First-principles data

formula, symmetry, case, method, remark, net spin moment of the cell [μB], largest spin moment on one atom [μB]
MnBi₂S₄, C2/m, "neutral S_{Mn} center (site 1 of 2), simulation box of 28 atoms", r2SCAN, not the ground state, 13, 4.389
LiLa2FeO6, R-3, "Pb substituting for Fe, 1 in 4", PBEsol, not the ground state, 10, 2.219